[PBE] Al₂Ce₂GeSi [#44], ε_[001] = +2%, uniaxial (remark: doubtful): average DOS within approximately ±0.2 eV of the Fermi level = 2.247 states/eV per atom
[PBE] Ag₂LaLi [#123], ε_[110] = +1.6%, uniaxial: average DOS within approximately ±0.2 eV of the Fermi level = 0.686 states/eV per atom, average band velocity magnitude at E_F = 4.999 10⁵ m/s, total energy per atom referenced to zero strain = 0.328 meV per atom, tension-positive uniaxial stress = 0.340 GPa